Relaxed structures from a DFT study of Cu6Sn5 (C2/c); η′-phase structure, axes b < c < a, β = 98°, in shear on (100) along [010]

They can include metastable forms, forms that only their symmetry keeps from distorting, and reference structures, such as a clean host or a free molecule. Many lattices were held, and may come from another functional.

The crystal (Cu6Sn5), relaxed in r2SCAN with the lattice free:
{"group": "C2/c", "cell": {"a": 11.0, "b": 7.286, "c": 9.801, "beta": 98.49}, "sites": [["Cu", "4a", 0, 0, 0], ["Cu", "4e", 0, 0.1616, 0.25], ["Cu", "8f", 0.1011, 0.4749, 0.2032], ["Cu", "8f", 0.1936, 0.0044, 0.8911], ["Sn", "4e", 0, 0.1989, 0.75], ["Sn", "8f", 0.1086, 0.3369, 0.4705], ["Sn", "8f", 0.2138, 0.1563, 0.1429]]}

The crystal (Cu6Sn5), relaxed in r2SCAN with its shear strain held at 1.4% and its other strains free:
{"group": "P-1", "cell": {"a": 6.556, "b": 6.64, "c": 9.801, "alpha": 83.0, "beta": 82.87, "gamma": 67.03}, "sites": [["Cu", "1a", 0, 0, 0], ["Cu", "1b", 0, 0, 0.5], ["Cu", "2i", 0.1613, 0.8381, 0.2503], ["Cu", "2i", 0.1886, 0.1981, 0.1091], ["Cu", "2i", 0.1977, 0.1899, 0.6086], ["Cu", "2i", 0.3734, 0.4236, 0.2037], ["Cu", "2i", 0.4241, 0.374, 0.7031], ["Sn", "2i", 0.0574, 0.3698, 0.8575], ["Sn", "2i", 0.1991, 0.8014, 0.7491], ["Sn", "2i", 0.228, 0.5546, 0.4708], ["Sn", "2i", 0.3704, 0.0573, 0.3568], ["Sn", "2i", 0.4456, 0.7712, 0.0296]]}

The crystal (Cu6Sn5), relaxed in r2SCAN with its shear strain held at 3.5% and its other strains free:
{"group": "P-1", "cell": {"a": 6.497, "b": 6.705, "c": 9.802, "alpha": 83.1, "beta": 82.75, "gamma": 67.01}, "sites": [["Cu", "1a", 0, 0, 0], ["Cu", "1b", 0, 0, 0.5], ["Cu", "2i", 0.1603, 0.8377, 0.2508], ["Cu", "2i", 0.1876, 0.1985, 0.1094], ["Cu", "2i", 0.1977, 0.1911, 0.608], ["Cu", "2i", 0.3727, 0.4229, 0.2044], ["Cu", "2i", 0.4247, 0.3745, 0.7027], ["Sn", "2i", 0.0576, 0.369, 0.8582], ["Sn", "2i", 0.1996, 0.8018, 0.7472], ["Sn", "2i", 0.2273, 0.555, 0.4712], ["Sn", "2i", 0.3708, 0.0569, 0.356], ["Sn", "2i", 0.4456, 0.7698, 0.03]]}

The crystal (Cu6Sn5), relaxed in r2SCAN with its shear strain held at 7% and its other strains free:
{"group": "P-1", "cell": {"a": 6.404, "b": 6.822, "c": 9.809, "alpha": 83.26, "beta": 82.62, "gamma": 66.85}, "sites": [["Cu", "1a", 0, 0, 0], ["Cu", "1b", 0, 0, 0.5], ["Cu", "2i", 0.1583, 0.8373, 0.2513], ["Cu", "2i", 0.1864, 0.1989, 0.1098], ["Cu", "2i", 0.1981, 0.1933, 0.6067], ["Cu", "2i", 0.3715, 0.4219, 0.2054], ["Cu", "2i", 0.4252, 0.3755, 0.7021], ["Sn", "2i", 0.0581, 0.3674, 0.8594], ["Sn", "2i", 0.2, 0.802, 0.7443], ["Sn", "2i", 0.2268, 0.5558, 0.4719], ["Sn", "2i", 0.3707, 0.0566, 0.3545], ["Sn", "2i", 0.4461, 0.7662, 0.0308]]}

The crystal (Cu6Sn5), relaxed in r2SCAN with its shear strain held at 10.5% and its other strains free:
{"group": "P-1", "cell": {"a": 6.326, "b": 6.949, "c": 9.814, "alpha": 83.53, "beta": 82.54, "gamma": 66.49}, "sites": [["Cu", "1a", 0, 0, 0], ["Cu", "1b", 0, 0, 0.5], ["Cu", "2i", 0.1571, 0.8366, 0.2524], ["Cu", "2i", 0.1851, 0.2002, 0.1097], ["Cu", "2i", 0.199, 0.1943, 0.6055], ["Cu", "2i", 0.3702, 0.421, 0.2069], ["Cu", "2i", 0.4244, 0.377, 0.7019], ["Sn", "2i", 0.0582, 0.3646, 0.8605], ["Sn", "2i", 0.1995, 0.8024, 0.7424], ["Sn", "2i", 0.2268, 0.5558, 0.4725], ["Sn", "2i", 0.3697, 0.0569, 0.3528], ["Sn", "2i", 0.4469, 0.7617, 0.0313]]}

The crystal (Cu6Sn5), relaxed in r2SCAN with its shear strain held at 14% and its other strains free:
{"group": "P-1", "cell": {"a": 6.259, "b": 7.085, "c": 9.809, "alpha": 83.87, "beta": 82.46, "gamma": 66.04}, "sites": [["Cu", "1a", 0, 0, 0], ["Cu", "1b", 0, 0, 0.5], ["Cu", "2i", 0.1553, 0.8363, 0.2541], ["Cu", "2i", 0.1846, 0.2019, 0.1093], ["Cu", "2i", 0.1999, 0.196, 0.6042], ["Cu", "2i", 0.3691, 0.4205, 0.208], ["Cu", "2i", 0.4243, 0.3782, 0.7014], ["Sn", "2i", 0.0589, 0.3608, 0.8613], ["Sn", "2i", 0.1987, 0.8029, 0.7405], ["Sn", "2i", 0.2264, 0.5556, 0.4732], ["Sn", "2i", 0.369, 0.0578, 0.351], ["Sn", "2i", 0.4475, 0.7555, 0.0323]]}

The crystal (Cu6Sn5), relaxed in r2SCAN with its shear strain held at 17.5% and its other strains free:
{"group": "P-1", "cell": {"a": 6.209, "b": 7.23, "c": 9.804, "alpha": 84.42, "beta": 82.42, "gamma": 65.41}, "sites": [["Cu", "1a", 0, 0, 0], ["Cu", "1b", 0, 0, 0.5], ["Cu", "2i", 0.1543, 0.8357, 0.2569], ["Cu", "2i", 0.1841, 0.206, 0.1086], ["Cu", "2i", 0.2014, 0.1973, 0.603], ["Cu", "2i", 0.368, 0.421, 0.2089], ["Cu", "2i", 0.4231, 0.3804, 0.7007], ["Sn", "2i", 0.0609, 0.3543, 0.8618], ["Sn", "2i", 0.1965, 0.8037, 0.7392], ["Sn", "2i", 0.2265, 0.5536, 0.4736], ["Sn", "2i", 0.3674, 0.0603, 0.3489], ["Sn", "2i", 0.4486, 0.7448, 0.0338]]}

The crystal (Cu6Sn5), relaxed in r2SCAN with its shear strain held at 21% and its other strains free:
{"group": "P-1", "cell": {"a": 6.164, "b": 7.285, "c": 9.847, "alpha": 88.41, "beta": 82.25, "gamma": 65.84}, "sites": [["Cu", "1a", 0, 0, 0], ["Cu", "1b", 0, 0, 0.5], ["Cu", "2i", 0.0158, 0.831, 0.7387], ["Cu", "2i", 0.1953, 0.3837, 0.3002], ["Cu", "2i", 0.2104, 0.4243, 0.7896], ["Cu", "2i", 0.3975, 0.7804, 0.1089], ["Cu", "2i", 0.4032, 0.8031, 0.6012], ["Sn", "2i", 0.0008, 0.1938, 0.7377], ["Sn", "2i", 0.1827, 0.2668, 0.0352], ["Sn", "2i", 0.2213, 0.5533, 0.5248], ["Sn", "2i", 0.4109, 0.6557, 0.8617], ["Sn", "2i", 0.4267, 0.935, 0.3452]]}

The crystal (Cu6Sn5), relaxed in r2SCAN with its shear strain held at 24.5% and its other strains free:
{"group": "P-1", "cell": {"a": 6.194, "b": 7.187, "c": 9.871, "alpha": 87.04, "beta": 81.94, "gamma": 68.17}, "sites": [["Cu", "1a", 0, 0, 0], ["Cu", "1b", 0, 0, 0.5], ["Cu", "2i", 0.0396, 0.8194, 0.7285], ["Cu", "2i", 0.1924, 0.3858, 0.3006], ["Cu", "2i", 0.2026, 0.4304, 0.7903], ["Cu", "2i", 0.4168, 0.7628, 0.1082], ["Cu", "2i", 0.4214, 0.7972, 0.5937], ["Sn", "2i", 0.0108, 0.8058, 0.2567], ["Sn", "2i", 0.1752, 0.2712, 0.0397], ["Sn", "2i", 0.2244, 0.5506, 0.5222], ["Sn", "2i", 0.4103, 0.6648, 0.8613], ["Sn", "2i", 0.4201, 0.9345, 0.3376]]}

The crystal (Cu6Sn5), relaxed in r2SCAN with its shear strain held at 18.97% and its other strains free:
{"group": "P-1", "cell": {"a": 6.187, "b": 7.289, "c": 9.819, "alpha": 84.64, "beta": 82.35, "gamma": 65.09}, "sites": [["Cu", "1a", 0, 0, 0], ["Cu", "1b", 0, 0, 0.5], ["Cu", "2i", 0.1541, 0.8345, 0.2582], ["Cu", "2i", 0.1817, 0.2117, 0.1088], ["Cu", "2i", 0.2031, 0.1968, 0.6024], ["Cu", "2i", 0.367, 0.4225, 0.2095], ["Cu", "2i", 0.4227, 0.3813, 0.7001], ["Sn", "2i", 0.0632, 0.3501, 0.8617], ["Sn", "2i", 0.1958, 0.8047, 0.7385], ["Sn", "2i", 0.2259, 0.5535, 0.4741], ["Sn", "2i", 0.3653, 0.0623, 0.3476], ["Sn", "2i", 0.449, 0.739, 0.0343]]}

The crystal (Cu6Sn5), relaxed in PBEsol with the lattice free:
{"group": "C2/c", "cell": {"a": 10.933, "b": 7.248, "c": 9.746, "beta": 98.52}, "sites": [["Cu", "4a", 0, 0, 0], ["Cu", "4e", 0, 0.1604, 0.25], ["Cu", "8f", 0.1014, 0.4726, 0.2036], ["Cu", "8f", 0.1933, 0.0043, 0.8902], ["Sn", "4e", 0, 0.2006, 0.75], ["Sn", "8f", 0.1084, 0.337, 0.4713], ["Sn", "8f", 0.2137, 0.1555, 0.1424]]}

The crystal (Cu6Sn5), relaxed in PBEsol with its shear strain held at 1.4% and its other strains free:
{"group": "P-1", "cell": {"a": 6.519, "b": 6.601, "c": 9.748, "alpha": 82.98, "beta": 82.82, "gamma": 67.09}, "sites": [["Cu", "1a", 0, 0, 0], ["Cu", "1b", 0, 0, 0.5], ["Cu", "2i", 0.1599, 0.8394, 0.2503], ["Cu", "2i", 0.1885, 0.1977, 0.1101], ["Cu", "2i", 0.1974, 0.1897, 0.6095], ["Cu", "2i", 0.3707, 0.4259, 0.2041], ["Cu", "2i", 0.4263, 0.3715, 0.7032], ["Sn", "2i", 0.0583, 0.3688, 0.8581], ["Sn", "2i", 0.201, 0.7996, 0.7489], ["Sn", "2i", 0.2281, 0.5547, 0.4716], ["Sn", "2i", 0.3695, 0.0582, 0.3571], ["Sn", "2i", 0.4454, 0.7707, 0.0289]]}

The crystal (Cu6Sn5), relaxed in PBEsol with its shear strain held at 3.5% and its other strains free:
{"group": "P-1", "cell": {"a": 6.459, "b": 6.666, "c": 9.748, "alpha": 83.09, "beta": 82.69, "gamma": 67.07}, "sites": [["Cu", "1a", 0, 0, 0], ["Cu", "1b", 0, 0, 0.5], ["Cu", "2i", 0.1591, 0.8392, 0.2507], ["Cu", "2i", 0.1877, 0.1979, 0.1105], ["Cu", "2i", 0.1976, 0.1907, 0.6089], ["Cu", "2i", 0.3699, 0.4256, 0.2048], ["Cu", "2i", 0.4267, 0.372, 0.7027], ["Sn", "2i", 0.0586, 0.368, 0.8588], ["Sn", "2i", 0.2014, 0.7999, 0.7471], ["Sn", "2i", 0.2273, 0.5551, 0.4719], ["Sn", "2i", 0.3699, 0.0579, 0.3563], ["Sn", "2i", 0.4454, 0.7692, 0.0292]]}

The crystal (Cu6Sn5), relaxed in PBEsol with its shear strain held at 7% and its other strains free:
{"group": "P-1", "cell": {"a": 6.368, "b": 6.782, "c": 9.752, "alpha": 83.31, "beta": 82.55, "gamma": 66.89}, "sites": [["Cu", "1a", 0, 0, 0], ["Cu", "1b", 0, 0, 0.5], ["Cu", "2i", 0.1575, 0.8391, 0.2513], ["Cu", "2i", 0.1865, 0.1985, 0.1107], ["Cu", "2i", 0.198, 0.1924, 0.6078], ["Cu", "2i", 0.3689, 0.4249, 0.206], ["Cu", "2i", 0.4269, 0.3728, 0.7021], ["Sn", "2i", 0.0588, 0.3662, 0.86], ["Sn", "2i", 0.2017, 0.7998, 0.7444], ["Sn", "2i", 0.2268, 0.5555, 0.4724], ["Sn", "2i", 0.3698, 0.058, 0.3548], ["Sn", "2i", 0.4459, 0.7659, 0.0298]]}

The crystal (Cu6Sn5), relaxed in PBEsol with its shear strain held at 10.5% and its other strains free:
{"group": "P-1", "cell": {"a": 6.29, "b": 6.907, "c": 9.753, "alpha": 83.62, "beta": 82.44, "gamma": 66.54}, "sites": [["Cu", "1a", 0, 0, 0], ["Cu", "1b", 0, 0, 0.5], ["Cu", "2i", 0.1559, 0.8387, 0.2521], ["Cu", "2i", 0.1854, 0.1992, 0.1106], ["Cu", "2i", 0.1988, 0.1939, 0.6066], ["Cu", "2i", 0.3681, 0.4241, 0.207], ["Cu", "2i", 0.4265, 0.3741, 0.7017], ["Sn", "2i", 0.0587, 0.364, 0.8611], ["Sn", "2i", 0.2014, 0.8001, 0.7422], ["Sn", "2i", 0.2265, 0.5555, 0.4729], ["Sn", "2i", 0.3692, 0.0582, 0.3531], ["Sn", "2i", 0.4465, 0.7624, 0.0304]]}

The crystal (Cu6Sn5), relaxed in PBEsol with its shear strain held at 14% and its other strains free:
{"group": "P-1", "cell": {"a": 6.225, "b": 7.042, "c": 9.75, "alpha": 84.01, "beta": 82.36, "gamma": 66.04}, "sites": [["Cu", "1a", 0, 0, 0], ["Cu", "1b", 0, 0, 0.5], ["Cu", "2i", 0.1541, 0.8383, 0.2536], ["Cu", "2i", 0.1849, 0.2002, 0.11], ["Cu", "2i", 0.1999, 0.1955, 0.605], ["Cu", "2i", 0.3671, 0.4231, 0.2081], ["Cu", "2i", 0.426, 0.3757, 0.7013], ["Sn", "2i", 0.0591, 0.3607, 0.8621], ["Sn", "2i", 0.2007, 0.8003, 0.7404], ["Sn", "2i", 0.2262, 0.5552, 0.4734], ["Sn", "2i", 0.3685, 0.0588, 0.3511], ["Sn", "2i", 0.4474, 0.7571, 0.0313]]}

The crystal (Cu6Sn5), relaxed in PBEsol with its shear strain held at 17.5% and its other strains free:
{"group": "P-1", "cell": {"a": 6.177, "b": 7.186, "c": 9.736, "alpha": 84.66, "beta": 82.25, "gamma": 65.35}, "sites": [["Cu", "1a", 0, 0, 0], ["Cu", "1b", 0, 0, 0.5], ["Cu", "2i", 0.1523, 0.8379, 0.2563], ["Cu", "2i", 0.1854, 0.2025, 0.1091], ["Cu", "2i", 0.2012, 0.1969, 0.6036], ["Cu", "2i", 0.3657, 0.4235, 0.209], ["Cu", "2i", 0.4256, 0.3771, 0.7006], ["Sn", "2i", 0.0607, 0.3552, 0.8627], ["Sn", "2i", 0.1991, 0.8007, 0.7392], ["Sn", "2i", 0.2261, 0.5531, 0.474], ["Sn", "2i", 0.3675, 0.0606, 0.3485], ["Sn", "2i", 0.4481, 0.7486, 0.0327]]}

The crystal (Cu6Sn5), relaxed in PBEsol with its shear strain held at 21% and its other strains free:
{"group": "P-1", "cell": {"a": 6.142, "b": 7.228, "c": 9.769, "alpha": 87.74, "beta": 82.09, "gamma": 65.87}, "sites": [["Cu", "1a", 0, 0, 0], ["Cu", "1b", 0, 0, 0.5], ["Cu", "2i", 0.0191, 0.8313, 0.7389], ["Cu", "2i", 0.1956, 0.3804, 0.3002], ["Cu", "2i", 0.2113, 0.4255, 0.7896], ["Cu", "2i", 0.3934, 0.7901, 0.1078], ["Cu", "2i", 0.4047, 0.8018, 0.6002], ["Sn", "2i", 0.0005, 0.8031, 0.2611], ["Sn", "2i", 0.1881, 0.2601, 0.0347], ["Sn", "2i", 0.2224, 0.552, 0.5242], ["Sn", "2i", 0.4134, 0.6516, 0.8631], ["Sn", "2i", 0.4263, 0.9371, 0.3436]]}

The crystal (Cu6Sn5), relaxed in PBEsol with its shear strain held at 24.5% and its other strains free:
{"group": "P-1", "cell": {"a": 6.188, "b": 7.029, "c": 9.874, "alpha": 84.39, "beta": 81.56, "gamma": 68.48}, "sites": [["Cu", "1a", 0, 0, 0], ["Cu", "1b", 0, 0, 0.5], ["Cu", "2i", 0.059, 0.8054, 0.7219], ["Cu", "2i", 0.1866, 0.3907, 0.3016], ["Cu", "2i", 0.2159, 0.4179, 0.7918], ["Cu", "2i", 0.4022, 0.7956, 0.0971], ["Cu", "2i", 0.4291, 0.7988, 0.5867], ["Sn", "2i", 0.0078, 0.8111, 0.2557], ["Sn", "2i", 0.1793, 0.264, 0.0465], ["Sn", "2i", 0.2293, 0.5441, 0.5215], ["Sn", "2i", 0.4148, 0.9417, 0.329], ["Sn", "2i", 0.4189, 0.6545, 0.8611]]}

The crystal (Cu6Sn5), relaxed in PBEsol with its shear strain held at 22.75% and its other strains free:
{"group": "P-1", "cell": {"a": 6.133, "b": 7.191, "c": 9.791, "alpha": 87.01, "beta": 81.97, "gamma": 66.88}, "sites": [["Cu", "1a", 0, 0, 0], ["Cu", "1b", 0, 0, 0.5], ["Cu", "2i", 0.0275, 0.8257, 0.7349], ["Cu", "2i", 0.1938, 0.3833, 0.3006], ["Cu", "2i", 0.2116, 0.4261, 0.7891], ["Cu", "2i", 0.3974, 0.7842, 0.1071], ["Cu", "2i", 0.4102, 0.8009, 0.5975], ["Sn", "2i", 0.0004, 0.8053, 0.2608], ["Sn", "2i", 0.1839, 0.2641, 0.0366], ["Sn", "2i", 0.2236, 0.5512, 0.523], ["Sn", "2i", 0.4131, 0.6554, 0.8629], ["Sn", "2i", 0.4239, 0.9364, 0.3402]]}

The crystal (Cu6Sn5), relaxed in PBEsol with its shear strain held at 19.65% and its other strains free:
{"group": "P-1", "cell": {"a": 6.154, "b": 7.243, "c": 9.754, "alpha": 88.13, "beta": 82.14, "gamma": 65.16}, "sites": [["Cu", "1a", 0, 0, 0], ["Cu", "1b", 0, 0, 0.5], ["Cu", "2i", 0.0153, 0.8336, 0.7407], ["Cu", "2i", 0.1962, 0.3796, 0.3], ["Cu", "2i", 0.211, 0.4246, 0.7902], ["Cu", "2i", 0.3911, 0.7931, 0.1084], ["Cu", "2i", 0.4016, 0.8024, 0.6018], ["Sn", "2i", 0.0001, 0.8024, 0.2611], ["Sn", "2i", 0.1915, 0.2569, 0.0339], ["Sn", "2i", 0.2219, 0.5523, 0.525], ["Sn", "2i", 0.4142, 0.6491, 0.8631], ["Sn", "2i", 0.427, 0.938, 0.3459]]}

The crystal (Cu6Sn5), relaxed in RPBE with the lattice free:
{"group": "C2/c", "cell": {"a": 11.268, "b": 7.47, "c": 10.05, "beta": 98.56}, "sites": [["Cu", "4a", 0, 0, 0], ["Cu", "4e", 0, 0.1604, 0.25], ["Cu", "8f", 0.1016, 0.4721, 0.2041], ["Cu", "8f", 0.1932, 0.0048, 0.8903], ["Sn", "4e", 0, 0.2008, 0.75], ["Sn", "8f", 0.1086, 0.3365, 0.4717], ["Sn", "8f", 0.2137, 0.1553, 0.1426]]}

The crystal (Cu6Sn5), relaxed in RPBE with its shear strain held at 1.4% and its other strains free:
{"group": "P-1", "cell": {"a": 6.718, "b": 6.803, "c": 10.049, "alpha": 82.95, "beta": 82.8, "gamma": 67.07}, "sites": [["Cu", "1a", 0, 0, 0], ["Cu", "1b", 0, 0, 0.5], ["Cu", "2i", 0.16, 0.8394, 0.2503], ["Cu", "2i", 0.188, 0.1981, 0.1099], ["Cu", "2i", 0.198, 0.1889, 0.6095], ["Cu", "2i", 0.3701, 0.4261, 0.2044], ["Cu", "2i", 0.4265, 0.3708, 0.7036], ["Sn", "2i", 0.0584, 0.3688, 0.8578], ["Sn", "2i", 0.2011, 0.7994, 0.749], ["Sn", "2i", 0.2274, 0.5549, 0.4719], ["Sn", "2i", 0.3692, 0.0584, 0.357], ["Sn", "2i", 0.4451, 0.7715, 0.0286]]}

The crystal (Cu6Sn5), relaxed in RPBE with its shear strain held at 3.5% and its other strains free:
{"group": "P-1", "cell": {"a": 6.658, "b": 6.871, "c": 10.051, "alpha": 83.08, "beta": 82.68, "gamma": 67.04}, "sites": [["Cu", "1a", 0, 0, 0], ["Cu", "1b", 0, 0, 0.5], ["Cu", "2i", 0.1593, 0.839, 0.2508], ["Cu", "2i", 0.1872, 0.1983, 0.1103], ["Cu", "2i", 0.198, 0.1898, 0.6089], ["Cu", "2i", 0.3695, 0.4257, 0.2052], ["Cu", "2i", 0.4268, 0.3713, 0.703], ["Sn", "2i", 0.0587, 0.3679, 0.8585], ["Sn", "2i", 0.2015, 0.7998, 0.7471], ["Sn", "2i", 0.2267, 0.5551, 0.4723], ["Sn", "2i", 0.3696, 0.0582, 0.3561], ["Sn", "2i", 0.4453, 0.77, 0.029]]}

The crystal (Cu6Sn5), relaxed in RPBE with its shear strain held at 7% and its other strains free:
{"group": "P-1", "cell": {"a": 6.564, "b": 6.988, "c": 10.059, "alpha": 83.35, "beta": 82.53, "gamma": 66.85}, "sites": [["Cu", "1a", 0, 0, 0], ["Cu", "1b", 0, 0, 0.5], ["Cu", "2i", 0.1575, 0.8386, 0.2515], ["Cu", "2i", 0.1859, 0.1987, 0.1105], ["Cu", "2i", 0.1986, 0.1915, 0.6076], ["Cu", "2i", 0.3682, 0.4247, 0.2064], ["Cu", "2i", 0.4272, 0.3722, 0.7023], ["Sn", "2i", 0.0591, 0.3658, 0.8599], ["Sn", "2i", 0.2019, 0.8, 0.744], ["Sn", "2i", 0.2261, 0.5555, 0.4729], ["Sn", "2i", 0.3693, 0.0581, 0.3545], ["Sn", "2i", 0.446, 0.7658, 0.0299]]}

The crystal (Cu6Sn5), relaxed in RPBE with its shear strain held at 10.5% and its other strains free:
{"group": "P-1", "cell": {"a": 6.484, "b": 7.119, "c": 10.059, "alpha": 83.63, "beta": 82.42, "gamma": 66.51}, "sites": [["Cu", "1a", 0, 0, 0], ["Cu", "1b", 0, 0, 0.5], ["Cu", "2i", 0.156, 0.8386, 0.2521], ["Cu", "2i", 0.185, 0.1996, 0.1102], ["Cu", "2i", 0.1994, 0.1925, 0.6066], ["Cu", "2i", 0.3674, 0.4241, 0.2074], ["Cu", "2i", 0.4271, 0.3731, 0.7017], ["Sn", "2i", 0.0593, 0.3632, 0.8608], ["Sn", "2i", 0.2015, 0.7998, 0.7419], ["Sn", "2i", 0.2256, 0.5558, 0.4734], ["Sn", "2i", 0.3685, 0.0587, 0.3529], ["Sn", "2i", 0.4468, 0.7613, 0.0305]]}

The crystal (Cu6Sn5), relaxed in RPBE with its shear strain held at 14% and its other strains free:
{"group": "P-1", "cell": {"a": 6.418, "b": 7.26, "c": 10.05, "alpha": 84.01, "beta": 82.32, "gamma": 66.05}, "sites": [["Cu", "1a", 0, 0, 0], ["Cu", "1b", 0, 0, 0.5], ["Cu", "2i", 0.1543, 0.839, 0.2535], ["Cu", "2i", 0.1845, 0.2012, 0.1097], ["Cu", "2i", 0.2002, 0.1936, 0.6055], ["Cu", "2i", 0.3666, 0.424, 0.2083], ["Cu", "2i", 0.4269, 0.374, 0.7009], ["Sn", "2i", 0.0599, 0.3592, 0.8615], ["Sn", "2i", 0.2008, 0.7999, 0.7403], ["Sn", "2i", 0.2251, 0.5556, 0.4739], ["Sn", "2i", 0.3679, 0.0597, 0.3511], ["Sn", "2i", 0.4477, 0.7552, 0.0314]]}

The crystal (Cu6Sn5), relaxed in RPBE with its shear strain held at 17.5% and its other strains free:
{"group": "P-1", "cell": {"a": 6.366, "b": 7.407, "c": 10.044, "alpha": 84.55, "beta": 82.2, "gamma": 65.42}, "sites": [["Cu", "1a", 0, 0, 0], ["Cu", "1b", 0, 0, 0.5], ["Cu", "2i", 0.1526, 0.839, 0.2561], ["Cu", "2i", 0.1844, 0.2045, 0.109], ["Cu", "2i", 0.2019, 0.1946, 0.604], ["Cu", "2i", 0.3646, 0.4248, 0.2095], ["Cu", "2i", 0.4264, 0.3754, 0.7001], ["Sn", "2i", 0.0621, 0.3526, 0.8622], ["Sn", "2i", 0.1995, 0.8005, 0.739], ["Sn", "2i", 0.2249, 0.5538, 0.4747], ["Sn", "2i", 0.3663, 0.0618, 0.3487], ["Sn", "2i", 0.4488, 0.7439, 0.0328]]}

The crystal (Cu6Sn5), relaxed in RPBE with its shear strain held at 21% and its other strains free:
{"group": "P-1", "cell": {"a": 6.327, "b": 7.462, "c": 10.078, "alpha": 88.0, "beta": 82.06, "gamma": 65.83}, "sites": [["Cu", "1a", 0, 0, 0], ["Cu", "1b", 0, 0, 0.5], ["Cu", "2i", 0.0152, 0.8342, 0.7404], ["Cu", "2i", 0.1972, 0.3778, 0.3012], ["Cu", "2i", 0.21, 0.4289, 0.7888], ["Cu", "2i", 0.3955, 0.783, 0.109], ["Cu", "2i", 0.4008, 0.8062, 0.6018], ["Sn", "2i", 0.0011, 0.1974, 0.7381], ["Sn", "2i", 0.1834, 0.2659, 0.0337], ["Sn", "2i", 0.2226, 0.5539, 0.5236], ["Sn", "2i", 0.4118, 0.6564, 0.8623], ["Sn", "2i", 0.4263, 0.934, 0.3444]]}

The crystal (Cu6Sn5), relaxed in RPBE with its shear strain held at 24.5% and its other strains free:
{"group": "P-1", "cell": {"a": 6.39, "b": 7.232, "c": 10.189, "alpha": 84.33, "beta": 81.41, "gamma": 68.57}, "sites": [["Cu", "1a", 0, 0, 0], ["Cu", "1b", 0, 0, 0.5], ["Cu", "2i", 0.0631, 0.8087, 0.7217], ["Cu", "2i", 0.1836, 0.386, 0.3042], ["Cu", "2i", 0.2133, 0.4226, 0.7916], ["Cu", "2i", 0.4064, 0.7888, 0.097], ["Cu", "2i", 0.4328, 0.8024, 0.5848], ["Sn", "2i", 0.0104, 0.8077, 0.2537], ["Sn", "2i", 0.1744, 0.2678, 0.0468], ["Sn", "2i", 0.2306, 0.5469, 0.5202], ["Sn", "2i", 0.412, 0.9401, 0.3268], ["Sn", "2i", 0.4233, 0.656, 0.859]]}

The crystal (Cu6Sn5), relaxed in RPBE with its shear strain held at 19.18% and its other strains free:
{"group": "P-1", "cell": {"a": 6.343, "b": 7.477, "c": 10.056, "alpha": 84.86, "beta": 82.14, "gamma": 65.01}, "sites": [["Cu", "1a", 0, 0, 0], ["Cu", "1b", 0, 0, 0.5], ["Cu", "2i", 0.1519, 0.8373, 0.2577], ["Cu", "2i", 0.1823, 0.2095, 0.1089], ["Cu", "2i", 0.2038, 0.1944, 0.603], ["Cu", "2i", 0.3633, 0.426, 0.2103], ["Cu", "2i", 0.4258, 0.3766, 0.6995], ["Sn", "2i", 0.0645, 0.3485, 0.8623], ["Sn", "2i", 0.1989, 0.8016, 0.7384], ["Sn", "2i", 0.2244, 0.5536, 0.4753], ["Sn", "2i", 0.3641, 0.0634, 0.347], ["Sn", "2i", 0.4492, 0.7383, 0.0334]]}
